First-principles data

Within scalar-relativistic r2SCAN, an isolated pair of neutral Sb and Hg atoms (lowest electronic state found, the interaction energy over the bare nuclei's repulsion) (remark: not checked against measurements) is found to have a screening function (1.5 Å apart) of 0.00102, a screening function (1.6 Å apart) of 0.000712, a screening function (1.8 Å apart) of 0.000339, a screening function (2 Å apart) of 0.000155, a screening function (2.2 Å apart) of 6.85e-05 and a screening function (2.4 Å apart) of 2.82e-05.